When Cs1 F2 Nb1 O2 [Amm2] is calculated with G0W0 with the Bethe-Salpeter equation (from r2SCAN) (remark: estimated for the indirect exciton, with the direct one at 4.20 eV), the computed optical band gap (G0W0-BSE) is 3.01 eV.
We ran G0W0 with the Bethe-Salpeter equation (from r2SCAN) on B1 F5 In2 [P-1] (remark: estimated for the indirect exciton, with the direct one at 4.29 eV) and found that its computed optical band gap (G0W0-BSE) is 4.12 eV.